First-principles data

The neutral Pb vacancy (VPb) in antiperovskite PbLa3C (40-site supercell, all Δμ = 0 relative to the elemental phases) was studied in DFT (PBEsol), where its formation energy E_f equals 3.7 eV.

Within r²SCAN+rVV10, Ga substituting for Ge (site 2 of 6) in Ge8S3Se3Te2 (space group Cm) (1 in 16) is found to have a cell length a of 9.160 Å, a lattice parameter b of 7.634 Å, a cell parameter along the c axis of 10.91 Å, a doped-site bond distance d_avg, averaged over the 3 nearest neighbours of 2.679 Å and a lattice volume change on a per-atom basis of -0.909 %.

ordered Hg0.25Zn0.75S (space group No. 156) was studied in DFT (r2SCAN), where its V/N equals 21 A^3/atom.

VNbNa2S4 (space group No. 187) was studied in hybrid DFT (HSE06) (remark: doubtful: a missing or small moment may come from starting with too little spin, or none), where its calculated largest energy gap near the Fermi level equals 0.325 eV and its calculated energy gap between occupied and unoccupied states equals 0.325 eV.

Within DFT (PBEsol), ordered YTe0.5S0.5 (space group No. 160) is found to have a V/N of 24 A^3/atom.

Se replacing As (SeAs) in Sr3As2 (tristrontium diarsenide) (space group No. 12) (on 1 of 14 sublattice sites) was studied in r²SCAN+rVV10 (remark: doubtful), where its total spin magnetic moment of the cell equals 0.250 Bohr magnetons and its maximum atom-resolved spin moment equals 0.006 Bohr magnetons.

Al3BNAs3 (space group P1) was studied in TASK, where its calculated E_g equals 0.3 eV.

A neutral Ir vacancy in C15 ScIr2 (space group Fd-3m) (24-atom cell) was studied in DFT (r2SCAN), where its mean outward NN displacement Δr around the defect equals -0.028 Å and its maximum displacement of a host atom from its unrelaxed position equals 0.037 Å.